BH3* + I* -> BH2* + HI* on Mo (321) by RPBE//rev-vdW-DF2 (remark: not checked against measurements) -> Δ_rE for separately adsorbed species 1.75 eV